| Formula | Space group | Method | Result |
|---|---|---|---|
| La3Mg7In4 | C2/m | r2SCAN meta-GGA | states at the Fermi level per eV per atom of its element (La 5d) 0.75; states at the Fermi level per eV per atom of its element (La 4f) 0.066; states at the Fermi level per eV per atom of its element (In 5s) 0.020; states at the Fermi level per eV per atom of its element (In 5p) 0.36 |
| Pd4Ca2Ge3 | Cmce, no. 64 | r2SCAN meta-GGA | states at the Fermi level per eV per atom of its element (Ca 3d) 0.29; states at the Fermi level per eV per atom of its element (Pd 4d) 0.27; states at the Fermi level per eV per atom of its element (Ge 4s) 0.064; states at the Fermi level per eV per atom of its element (Ge 4p) 0.52 |